Ta₃Au₄Cd₃ [P4/mmm, tetragonal] was studied in GGA-PBEsol, where its rigidity modulus equals 44 GPa and its modulus of elasticity equals 120 GPa.
Ca₄DyO₅ [R-3m, rhombohedral] was studied in r²SCAN, where its rigidity modulus equals 86 GPa and its modulus of elasticity equals 211 GPa.